Computed values

Formula, Symmetry, System, Theory, Remark, Calculated bandgap energy [eV]
Hf2Zr2S5Te3, Pm, "sheet, 3 layers", rVV10, -, 0.00
AuSnInSe₃, Cmcm, "(110) surface plane, 11.5 Å film", r2SCAN+D3(BJ)-ATM, -, 0.60
CsO3, P21/c, "(001) surface, 7.7 Å film", LDA, "doubtful: the cells may differ in a second way, such as a distortion that only some of them made, so their differences needn't come from the stated change", 0.65
Pt₂Ni₃Al₅, P4/mmm, "(110) surface plane, 8.3 Å film", HSE06, -, 0.00
Lu₂Te₃, Fddd, -, HISS+SOC, -, 1.15
Ti₂Nb₂CN₃, P4/mmm, "(110) surface plane, 8.6 Å film", PBEsol, -, 0.00
Al5P2As2Sb, R3m, "(11-20) surface, 6.0 Å film", TASK, -, 0.62
NiPt₃S₄, Fmmm, -, HSE06, -, 1.24